DFT results

crystal; case; theory; remark; result
Pca2_1 Hf0.5Zr0.5O2 (111) slab in vacuum (2 cation layers); polar c axis, alternating Hf/Zr planes, 4 × (O → 2 F) per 45 Å² surface cell on each side; HSE06 on r2SCAN+rVV10 geometries; "not checked against measurements; it may have no barrier to the lower form; only metastable; the k-mesh can miss a band edge"; "bulk-based EA of the positively polarized surface 4.93 eV; χ (bulk CBM, P⁻ surface) 5.39 eV"
free-standing (011) slab of monoclinic (P21/c) HfO2 with 5 cation layers; uncovered surfaces; r2SCAN+rVV10; "not checked against measurements; the k-mesh can miss a band edge"; "E_EA from the bulk CB edge on the high-vacuum-level side of the film 2.46 eV; electron affinity χ of the lower-E_vac face, referenced to the bulk conduction band minimum 1.87 eV"
vacuum-separated ZrO2 (001) slab containing 6 cation planes and constructed from the tetragonal structure (space group P42/nmc); indexing cell 3.6 Å × 3.6 Å × 5.2 Å, HF uptake of 2 per 26 Å² per side; one-shot HSE06 on r2SCAN+rVV10 orbitals and geometries; "not checked against measurements; it may have no barrier to the lower form; sensitive to the arrangement of H; only metastable; the k-mesh can miss a band edge"; bulk-referenced electron affinity (average of the two surfaces) 2.98 eV